First-principles data

We ran GW (G0W0@PBE) on Mg3NF3 [Pm-3m] and found that its theoretical minimum direct band gap is 6.434 eV.